Computed values

With PBEsol, we obtain for SrMg2Pd (space group R3m) (remark: without LO-TO splitting) a highest zone-center phonon frequency of 292 cm-1.